We ran optB88-vdW//rev-vdW-DF2 on the dissociation of adsorbed HCOOH into HCOO* and H* on Ru(10-15) carrying 0.6 p-cymene per nm² (1.69 nm² cell, cymene: p-cymene) (remark: the same calculation in rev-vdW-DF2 missed its lab check on clean surfaces' barriers; the search may have missed a lower arrangement of the layer; the clean surface's value is doubtful; the clean surface's cell may differ in width) and found that its energy of the transition state less that on the clean surface, both relative to the gas is 0.08 eV.
We ran r2SCAN+rVV10//rev-vdW-DF2 on the reaction AlH3(N(CH3)3)* → AlH2(N(CH3)3)* + H* on Al-terminated Al3Ti(110) precovered with 6.4 I per nm² (1.4 nm² cell) (remark: the same calculation in rev-vdW-DF2 missed its lab check on clean surfaces' barriers; the layer has a lower arrangement that the search missed; it binds differently on the clean surface) and found that its energy of the transition state less that on the clean surface, both relative to the gas is 0.48 eV.
We ran rev-vdW-DF2 on the reaction Ir(C2H4)2(acac)* → Ir(CH3C(O)CC(CH3)O)(C2H4)2* + H* on Ir(111) precovered with 6.2 CH3 per nm² (1.61 nm² cell, acac: acetylacetonate) (remark: this method missed its lab check on clean surfaces' barriers; it binds differently on the clean surface) and found that its energy of the transition state less that on the clean surface, both relative to the gas is 2.44 eV.
When H loss from SiH2I2* to give SiHI2* and H* on the Si-terminated (112) facet of tetragonal-phase MoSi2 already carrying 5.6 I adatoms per nm² (1.24 nm² surface supercell) is calculated with optB88-vdW//rev-vdW-DF2 (remark: the same calculation in rev-vdW-DF2 missed its lab check on clean surfaces' barriers; the barrier may be far too high, as the path may not begin at the reactant's lowest pose; the surface itself rearranges; the layer rearranges into a higher form than its reference, and a lower one may exist; the search may have missed a lower arrangement of the layer; the clean surface was searched harder than the layer), the energy of the transition state less that on the clean surface, both relative to the gas is 1.41 eV.
When the reaction Ru(tmm)(CO)3* → Ru(CO)3* + tmm* on Al-terminated RuAl(100) precovered with 16.1 H per nm² (1.61 nm² cell, tmm: trimethylenemethane) is calculated with r2SCAN+rVV10//rev-vdW-DF2 (remark: the same calculation in rev-vdW-DF2 missed its lab check on clean surfaces' barriers; DFT didn't follow the whole path; the clean surface's value is doubtful; it binds differently on the clean surface), the energy of the transition state less that on the clean surface, both relative to the gas is -0.98 eV.
We ran rev-vdW-DF2 on the dissociation of adsorbed H2 into 2 adsorbed H on Si-terminated NiSi2(111) precovered with Ni at 13.0 atoms/nm² (1.15 nm² surface supercell) (remark: this method missed its lab check on clean surfaces' barriers; it binds differently on the clean surface) and found that its energy of the transition state less that on the clean surface, both relative to the gas is -0.77 eV.
We ran r2SCAN+rVV10//rev-vdW-DF2 on the reaction Cu(P(CH3)3)(acac)* → Cu(P(CH3)3)* + acac* on Al-terminated θ-CuAl2(001) precovered with 21.9 Cu per nm² (1.83 nm² cell, acac: acetylacetonate) (remark: the same calculation in rev-vdW-DF2 missed its lab check on clean surfaces' barriers; the saddle has no imaginary mode on a rigid slab; the surface itself rearranges; counts from the reactant's rearranged layer; the layer is metastable; the clean surface's value is doubtful) and found that its energy of the transition state less that on the clean surface, both relative to the gas is 0.53 eV.
We ran RPBE//rev-vdW-DF2 on the elementary step Rh(hfac)(CO)2* → Rh(hfac)(CO)* + CO* on Si-precovered Rh(211) (4.5 Si/nm²) (1.78 nm² cell, hfac: hexafluoroacetylacetonate) (remark: DFT didn't follow the whole path; it binds differently on the clean surface) and found that its energy of the transition state less that on the clean surface, both relative to the gas is 0.69 eV.
When MoCl3(ads) → MoCl2(ads) + Cl(ads) on Mo3Si(110) (Si termination, Si precoverage 17.7 nm⁻²) (1.35 nm² surface supercell) is calculated with r2SCAN+rVV10//rev-vdW-DF2 (remark: the same calculation in rev-vdW-DF2 missed its lab check on clean surfaces' barriers; the surface itself rearranges; the search may have missed a lower arrangement of the layer; the clean surface's value is doubtful), the energy of the transition state less that on the clean surface, both relative to the gas is 0.28 eV.
When the reaction Ti(N(CH3)2)2Cl2* → Ti(N(CH3)2)2Cl* + Cl* on Si-terminated C54-TiSi2(111) precovered with 5.1 I per nm² (1.36 nm² surface supercell) is calculated with r2SCAN+rVV10//rev-vdW-DF2 (remark: the same calculation in rev-vdW-DF2 missed its lab check on clean surfaces' barriers; the barrier may be too high, as the path starts above the reactants' lowest state; the layer rearranges into a higher form than its reference, and a lower one may exist; it binds differently on the clean surface), the energy of the transition state less that on the clean surface, both relative to the gas is 0.60 eV.
We ran rev-vdW-DF2 on the reaction SiH3CH3* → CH3* + SiH3* on Ni-terminated δ-Ni2Si(100) (axes b < a < c) precovered with 2.9 CH2CHCH2 per nm² (1.05 nm² cell) (remark: this method missed its lab check on clean surfaces' barriers; the barrier may be too high, as the path starts above the reactants' lowest state; the layer rearranges into a higher form than its reference, and a lower one may exist; an earlier saddle may be higher; the clean surface's value is doubtful) and found that its energy of the transition state less that on the clean surface, both relative to the gas is 0.85 eV.
We ran RPBE//rev-vdW-DF2 on the SiH3N(CH3)2* → SiH2N(CH3)2* + H* step on a RhSi(011) surface (MnP type, b < a < c) terminated by Si and precovered with 12.6 Si atoms per nm² (1.58 nm² surface supercell) (remark: the search may have missed a lower arrangement of the layer; it binds differently on the clean surface) and found that its energy of the transition state less that on the clean surface, both relative to the gas is 1.35 eV.
When the AlH(CH3)2* → AlH(CH3)* + CH3* step on Al-terminated Al3Ta(110) already holding 8.6 CH3O* per nm² (1.4 nm² surface supercell) is calculated with rev-vdW-DF2 (remark: this method missed its lab check on clean surfaces' barriers; the layer has a lower arrangement that the search missed; the surface itself rearranges; the layer rearranges into a higher form than its reference, and a lower one may exist; only an estimate, as no saddle converged; it binds differently on the clean surface), the energy of the transition state less that on the clean surface, both relative to the gas is 1.75 eV.
We ran r2SCAN+rVV10//rev-vdW-DF2 on the reaction SiH3CH3* → SiH2CH3* + H* on Si-terminated IrSi(011) (axes b < a < c) precovered with 2.5 CH2CHCH2 per nm² (1.57 nm² surface supercell) (remark: the same calculation in rev-vdW-DF2 missed its lab check on clean surfaces' barriers; the clean surface's value is doubtful) and found that its energy of the transition state less that on the clean surface, both relative to the gas is 0.32 eV.
We ran optB88-vdW//rev-vdW-DF2 on the loss of one H atom from adsorbed SiH(CH3)3 to the Mo(110) surface, leaving Si(CH3)3* and H*, at a CH3 precoverage of 7.1 per nm² (1.12 nm² surface supercell) (remark: the same calculation in rev-vdW-DF2 missed its lab check on clean surfaces' barriers; the clean surface's value is doubtful) and found that its energy of the transition state less that on the clean surface, both relative to the gas is 0.43 eV.
We ran optB88-vdW//rev-vdW-DF2 on the elementary step SiH3Cl* → SiH2Cl* + H* on the Si termination of TaSi2(10-12) at 9.2 nm⁻² Cl precoverage (1.53 nm² surface supercell) (remark: the same calculation in rev-vdW-DF2 missed its lab check on clean surfaces' barriers; the layer has a lower arrangement that the search missed; the barrier may be too high, as the path starts above the reactants' lowest state; the surface itself rearranges; counts from the reactant's rearranged layer; the top may be too high, as its layer is in a higher form than the reactant's; may include a further rebuilding of the surface; the layer is metastable; it binds differently on the clean surface) and found that its energy of the transition state less that on the clean surface, both relative to the gas is 2.16 eV.